{"compound": "C at the Σ3 (111)[1-10] symmetric tilt grain boundary (coherent twin) in fcc Cu", "system": "interstitial, 6.02 solute atoms per nm²", "method": "r2SCAN + Landauer transport", "remark": "this method missed its lab check on pure metals' clean boundaries; the solute hardly binds there; the solute's site lies off the boundary plane", "additional specific resistance due to the solute [fΩ m²]": 0.49, "RA product [fΩ m²]": 0.517, "electron reflection coefficient R (mean) [%]": 36.5, "areal Landauer conductance [×10¹⁵ S/m²]": 0.7068}
{"compound": "Si at the Σ7 [0001] symmetric tilt grain boundary with (21-30) boundary plane in hcp Ru", "system": "substituting for Ru, 1.64 solute atoms per nm²", "method": "r2SCAN + Landauer transport", "remark": "this method missed its lab check on pure metals' clean boundaries; the solute changed the boundary's structure; may not be converged", "additional specific resistance due to the solute [fΩ m²]": 0.111, "RA product [fΩ m²]": 0.687, "electron reflection coefficient R (mean) [%]": 50.2, "areal Landauer conductance [×10¹⁵ S/m²]": 0.7308}
{"compound": "Al solute at the Σ19(116)[1-10] symmetric tilt GB in bcc Mo", "system": "substituting for Mo, 3.27 solute atoms per nm²", "method": "r2SCAN + Landauer transport", "remark": "this method missed its lab check on pure metals' clean boundaries; may not be converged", "additional specific resistance due to the solute [fΩ m²]": 0.050, "RA product [fΩ m²]": 0.901, "electron reflection coefficient R (mean) [%]": 52.7, "areal Landauer conductance [×10¹⁵ S/m²]": 0.5852}
{"compound": "Zn substituting for Ru at the Σ5 (310)[001] symmetric tilt grain boundary in CsCl-type RuAl", "system": "1.18 solute atoms per nm²", "method": "PBEsol + Landauer transport", "remark": "the same calculation in r2SCAN missed its lab check on pure metals' clean boundaries; may not be converged", "additional specific resistance due to the solute [fΩ m²]": -0.2, "RA product [fΩ m²]": 2.05, "electron reflection coefficient R (mean) [%]": 72.9, "areal Landauer conductance [×10¹⁵ S/m²]": 0.3560}
{"compound": "N-doped Σ5 (210)[001] symmetric tilt grain boundary in fcc Rh", "system": "interstitial, 1.24 solute atoms per nm²", "method": "LAK + Landauer transport", "remark": "the same calculation in r2SCAN missed its lab check on pure metals' clean boundaries; may not be converged", "additional specific resistance due to the solute [fΩ m²]": 0.033, "RA product [fΩ m²]": 0.335, "electron reflection coefficient R (mean) [%]": 44.3, "areal Landauer conductance [×10¹⁵ S/m²]": 1.321}